Crystal & Symmetry & Method & Remark & Magnetic moment [μB per atom] \\
\hline
Mo6AgC & R-3 & r²SCAN & - & 0.00 \\
Hg2Te & P-4m2 & r²SCAN+rVV10 & - & 0.00 \\
CsLiF2 & I4/mcm & r²SCAN & - & 0.00 \\
CuGe12Si16P3 & P1 & r²SCAN & - & 0.00 \\
Ba3Zn3Bi4 & C2/c & r²SCAN & - & 0.00 \\
NiMnO2 & Pnnm & r²SCAN+U & - & 0.00 \\
Li2Mg3BiSbTe & P3m1 & r²SCAN+rVV10 & - & 0.00 \\
BiInNbTe5 & P21/m & r²SCAN+rVV10 & the magnetic order is undecided & 0.00 \\
K3OsNb2O9 & P4/mmm & r²SCAN & - & 0.00 \\
BiScSnO5 & P21/c & r²SCAN+rVV10 & - & 0.00 \\
Mg11Ni2Mn7Ge10O40 & R-3m & r²SCANh & the magnetic order is undecided & 0.13 \\
Ti2Co3RhIn2 & P-4m2 & r²SCAN & - & 0.00 \\